DD-PBE0 on HSE06 geometries predicts that a Ni-for-La substitution in hexagonal La2O3 (P-3m1) (charge 0, spin 3/2, about C3v symmetry) has an integrated spin density summed over all La sites of 0.02 electrons, an integrated spin density summed over all Ni sites of 2.06 electrons and an integrated spin density summed over all O sites of 0.92 electrons.